Calculated properties

Within PBEsol, Mg<sub>3</sub>Cd<sub>3</sub>S<sub>5</sub>Se (P3m1, trigonal) is found to have an elastic Debye temperature of 247.5 K. Within PBEsol, VNi5 (Cmmm) is found to have an elastic Debye temperature of 522.1 K. Within PBEsol, MgZn<sub>5</sub>Se<sub>4</sub>Te<sub>2</sub> (P3m1, trigonal) is found to have an elastic Debye temperature of 238.1 K. ordered PbSe<sub>0.8</sub>Te<sub>0.2</sub> (C2/m, monoclinic) was studied in PBEsol, where its elastic Debye temperature equals 200.2 K.